According to r²SCAN+rVV10, the band of the C-C stretch of CH bonded to two C and Hf (the lower in wavenumber of 2 such; 2 modes per cell) at the reacting site before the step O-Hf(C5H5)2Cl* + H2O → O-Hf(C5H5)2(OH)* + HCl (earlier: HfCp2Cl2 binds at O-H and loses Cl as HCl) on α-cristobalite SiO<sub>2</sub>(101) with a single-silanol density of 4.9 nm⁻² (simulation cell of 1.6 nm²) (remark: such values missed their lab check in r2SCAN+rVV10) has a harmonic wavenumber (intensity-weighted mean) of 1154 cm-1 and a harmonic wavenumber with D in place of H of 1094 cm-1.

According to PBEsol, the band of the torsion of CH3 bonded to N (mixed with the skeletal bend at N bonded to two C and Hf; the 2nd highest in wavenumber of 3 such; one mode per cell) at the reacting site after the step SiMe2(NMe2)2 → SiMe2(NMe2)* + NMe2* on adsorbate-free (-111) face of monoclinic-phase HfO<sub>2</sub> (simulation cell of 1.3 nm²) (remark: such values missed their lab check in r2SCAN+rVV10; the product may have lower forms) has a harmonic wavenumber of 319 cm-1.

According to rev-vdW-DF2, the band of the C-H stretch of CH bonded to two C and Ru (4 modes per cell) at the reacting site before the step C5H5* + H* → CpH (earlier: CpH dissociates at a bond to H) on pristine Ru(0001) (simulation cell of 1.0 nm²) (remark: such values missed their lab check in r2SCAN+rVV10) has a harmonic wavenumber (intensity-weighted mean) of 3086 cm-1.

At the PBEsol level, the band of the Mo-Cl stretch of Cl bonded to Mo (mixed with the In-O stretch of OH bonded to Ga and In; one mode per cell) at the reacting site before the step O-H* + O-MoO2Cl* → (O)2MoO2* + HCl (earlier: MoO2Cl2 binds at O-H and loses Cl as HCl) on amorphous InGaZnO<sub>4</sub> slab bearing 6.9 OH per square nanometer of surface (simulation cell of 1.2 nm²) (remark: such values missed their lab check in r2SCAN+rVV10; one small patch, and a learned potential made the glass; less sure, as it couples to atoms that were held) shows a harmonic wavenumber of 397 cm-1.

At the rev-vdW-DF2 level, the band of the C-C stretch of CH bonded to two C and Hf (mixed with the bend of CH bonded to two C and Hf; C-C stretch of CH3 bonded to C; the highest in wavenumber of 3 such; one mode per cell) at the reacting site after the step N-H* + Hf(MeCp)2Me(OMe) → N-Hf(MeCp)2(OMe)* + CH4 on β-Si3N4(0001) with 6.0 NH2 and 6.0 NH per nm² (1.5 nm² cell) (remark: such values missed their lab check in r2SCAN+rVV10; the product may have lower forms) shows a harmonic wavenumber of 1489 cm-1.

According to r²SCAN+rVV10, the band of the rock of CH3 bonded to N (the 2nd highest in wavenumber of 3 such; 4 modes per cell) at the reacting site after the step Hf(NMe2)4 → Hf(NMe2)3* + NMe2* on bare Ge(100), with buckled dimers (p(2×2)) (1.3 nm² cell) (remark: the product may have lower forms) has a harmonic wavenumber (intensity-weighted mean) of 1150 cm-1 and a harmonic wavenumber with D in place of H of 930 cm-1.

According to PBEsol, the band of the C-O stretch of CO bonded to W (2 modes per cell) at the reacting site after the step W(CO)6 → W(CO)5* + CO* on pristine Mo(110) (simulation cell of 1.1 nm²) (remark: such values missed their lab check in r2SCAN+rVV10; the product may have lower forms) has a harmonic wavenumber (intensity-weighted mean) of 2048 cm-1.

According to r²SCAN+rVV10, the band of the Al-O stretch of OH bonded to Al (mixed with the motion of the slab's own bonds; the higher in wavenumber of 2 such; one mode per cell) at the reacting site before the step O-H* + HfCl4 → O-HfCl3* + HCl on amorphous Al2O3 with 7.2 OH per nm² (1.1 nm² cell) (remark: such values missed their lab check in r2SCAN+rVV10; one small patch, and a learned potential made the glass; other bonds also changed, which the equation doesn't show) has a harmonic wavenumber of 836 cm-1.

At the rev-vdW-DF2 level, the band of the twist of SiH2 bonded to Cl and Ge (one mode per cell) at the reacting site after the step SiH2Cl2(g) → SiH2Cl* + Cl* (at two bonded surface atoms (bare Si and bare Ge)) on Si(110) surface with all other sites capped by H (simulation cell of 1.3 nm²) (remark: the product may have lower forms) shows a harmonic wavenumber of 679 cm-1.

At the PBEsol level, the band of the bend of CH bonded to two C and Ir (the 3rd highest in wavenumber of 6 such; one mode per cell) at the reacting site after the step Pt(MeCp)Me3 → Pt(MeCp)Me2* + Me* on pristine Ir(111) (simulation cell of 1.0 nm²) (remark: such values missed their lab check in r2SCAN+rVV10; other bonds also changed, which the equation doesn't show; the product may have lower forms) shows a harmonic wavenumber of 1132 cm-1.

At the r²SCAN level, a C-for-O substitution paired with a missing O atom in HfZrO<sub>4</sub> (space group Pc, #7) (polar orthorhombic phase, Hf and Zr in alternate (001) planes, charge +3, at a 3-fold site of O, C1 symmetry, local vibrational mode: the only one, mainly a stretch of O-C) (remark: its lab check passed, but had no case like this) shows a harmonic wavenumber of 1018 cm-1, a harmonic wavenumber (¹³C in place of ¹²C at the defect's C) of 993 cm-1 and a harmonic wavenumber (¹⁸O in place of ¹⁶O at an O 1.41 Å from the defect's C) of 998 cm-1.

According to HSE06 at r²SCAN's lattice, a Cd-for-Ga substitution paired with a Si-for-Ga substitution in wurtzite GaN (charge 0, C1 symmetry, local vibrational mode: the highest of 10 found about its light atoms, mainly a stretch of N-Si) (remark: the defect has a further local mode, which wasn't calculated) has a harmonic wavenumber of 864 cm-1.

According to HSE06 at r²SCAN's lattice, an Ag-for-Zn substitution paired with a Si-for-Zn substitution in wurtzite ZnO (charge +1, C1 symmetry, local vibrational mode: the highest of 5, mainly a stretch of O-Si) (remark: its lab check passed, but had no case like this) has a harmonic wavenumber of 920 cm-1.

At the rev-vdW-DF2 level, the band of the bend of OH bonded to Si (mixed with the Si-O stretch of OH bonded to Si; motion of the slab's own bonds; one mode per cell) at the reacting site before the step O-H* + Hf(NMe2)4 → O-Hf(NMe2)3* + HNMe2 on Si<sub>0.5</sub>Ge<sub>0.5</sub>(100) dimer row with OH on Si and H on Ge in every dimer, alternating side to side (simulation cell of 1.2 nm²) (remark: one random arrangement of the alloy) shows a harmonic wavenumber of 855 cm-1.